First-principles data

HSE06 gives an Alᵢ center in ferroelectric orthorhombic hafnium oxide (chemical potentials referenced to the elemental phases) (remark: a lower state may be missing; not checked against measurements) a formation energy with Fermi level in mid gap of 0.52 eV, a most stable charge with Fermi level in mid gap of 3 e, a formation energy with Fermi level at valence band top (charge +3) of -8.59 eV, a formation energy with Fermi level at valence band top (charge +1) of 0.57 eV and a formation energy with Fermi level at valence band top (charge -1) of 10.69 eV. HSE06 predicts that Al on Ge's site in α-GeSe (Pnma) (with the pure elements as reservoirs) (remark: not checked against measurements) has a formation energy with Fermi level in mid gap of -0.24 eV, a most stable charge with Fermi level in mid gap of 0.00 e, a formation energy with Fermi level at valence band top (charge +1) of -0.83 eV, a formation energy with Fermi level at valence band top (charge 0) of -0.24 eV and a formation energy with Fermi level at valence band top (charge -1) of 0.47 eV. HSE06 predicts that Li on Si's site in 3C-SiC (F-43m) (with the pure elements as reservoirs) (remark: not checked against measurements) has a formation energy with Fermi level in mid gap of 6.04 eV, a most stable charge with Fermi level in mid gap of 0.00 e, a formation energy with Fermi level at valence band top (charge +1) of 5.68 eV, a formation energy with Fermi level at valence band top (charge 0) of 6.04 eV, a formation energy with Fermi level at valence band top (charge -1) of 7.26 eV and a formation energy with Fermi level at valence band top (charge -2) of 8.95 eV. HSE06 gives interstitial P in InAl7N8 (Cm) (an ordered alloy, with the pure elements as reservoirs) (remark: a lower state may be missing; not checked against measurements) a formation energy with Fermi level in mid gap of 5.90 eV, a most stable charge with Fermi level in mid gap of 0.00 e, a formation energy with Fermi level at valence band top (charge +3) of -0.16 eV, a formation energy with Fermi level at valence band top (charge +1) of 3.81 eV, a formation energy with Fermi level at valence band top (charge 0) of 5.90 eV and a formation energy with Fermi level at valence band top (charge -1) of 9.04 eV. rev-vdW-DF2 with HSE06 band edges gives a Ba_Ga center in CuAu-I GaAlAs₂ (atomically ordered alloy, each species in equilibrium with its pure elemental phase) (remark: not converged with the cell's size; not checked against measurements) a formation energy with Fermi level in mid gap of 1.30 eV and a most stable charge with Fermi level in mid gap of -1 e. r2SCAN with HSE06 band edges predicts that a Naᵢ center in beta-silicon nitride (P6₃/m) (chemical potentials referenced to the elemental phases) (remark: a lower state may be missing; not checked against measurements) has a formation energy with Fermi level in mid gap of 0.21 eV and a most stable charge with Fermi level in mid gap of 1 e. r2SCAN with HSE06 band edges predicts that a Ruᵢ center in C-type yttrium oxide (chemical potentials referenced to the elemental phases) (remark: a lower state may be missing; not checked against measurements) has a formation energy with Fermi level in mid gap of 3.27 eV and a most stable charge with Fermi level in mid gap of 2 e. r2SCAN+rVV10 with HSE06 band edges gives C on As's site in monoclinic As2Se3 (P21/c) (on the 4e site with 3 Se neighbours at a mean 2.42 Å, with the pure elements as reservoirs) (remark: not checked against measurements) a formation energy with Fermi level in mid gap of 3.16 eV and a most stable charge with Fermi level in mid gap of 0.00 e. rev-vdW-DF2 with HSE06 band edges gives a W_Ta center in B-tantalum pentoxide (C2/c) (chemical potentials referenced to the elemental phases) (remark: not checked against measurements) a formation energy with Fermi level in mid gap of 1.99 eV and a most stable charge with Fermi level in mid gap of 1 e. r2SCAN with HSE06 band edges gives a H_O center in monoclinic gallium oxide (4i Wyckoff site, 3 Ga neighbours, mean distance 1.87 Å, chemical potentials set to the elemental phases) (remark: not checked against measurements) a formation energy with Fermi level in mid gap of 3.17 eV and a most stable charge with Fermi level in mid gap of 1 e. r2SCAN with HSE06 band edges predicts that a C_N center in Al₇BN₈ (Cm) (chemically ordered alloy, host site 2a with 1 B/3 Al coordination, d_avg = 1.83 Å, Δμ = 0 relative to the pure elements) (remark: not checked against measurements) has a formation energy with Fermi level in mid gap of 3.82 eV and a most stable charge with Fermi level in mid gap of -1 e. HSE06 gives a Ruᵢ center in α-aluminum fluoride (chemical potentials referenced to the elemental phases) (remark: a lower state may be missing; a hybrid suits this metal reservoir poorly; not checked against measurements) a formation energy with Fermi level in mid gap of 5.86 eV, a most stable charge with Fermi level in mid gap of 1 e, a formation energy with Fermi level at valence band top (charge +2) of -4.08 eV, a formation energy with Fermi level at valence band top (charge +1) of 0.59 eV, a formation energy with Fermi level at valence band top (charge 0) of 8.63 eV and a formation energy with Fermi level at valence band top (charge -1) of 17.11 eV. rev-vdW-DF2 with HSE06 band edges gives a F_Si center in c-silicon (chemical potentials referenced to the elemental phases) (remark: not checked against measurements) a formation energy with Fermi level in mid gap of -0.21 eV and a most stable charge with Fermi level in mid gap of 1 e. rev-vdW-DF2 with HSE06 band edges predicts that a Sr_In center in zinc-blende indium arsenide (chemical potentials referenced to the elemental phases) (remark: not checked against measurements) has a formation energy with Fermi level in mid gap of 0.08 eV and a most stable charge with Fermi level in mid gap of 0.00 e. HSE06 gives Si on Mo's site in 3R-MoS2 (R3m) (with the pure elements as reservoirs) (remark: a hybrid suits this metal reservoir poorly; not checked against measurements) a formation energy with Fermi level in mid gap of 3.86 eV, a most stable charge with Fermi level in mid gap of -2 e, a formation energy with Fermi level at valence band top (charge 0) of 4.39 eV, a formation energy with Fermi level at valence band top (charge -1) of 4.60 eV and a formation energy with Fermi level at valence band top (charge -2) of 5.20 eV. r2SCAN+rVV10 with HSE06 band edges predicts that a Hᵢ center in zinc telluride (F-43m) (chemical potentials referenced to the elemental phases) (remark: not checked against measurements) has a formation energy with Fermi level in mid gap of 1.48 eV and a most stable charge with Fermi level in mid gap of -1 e.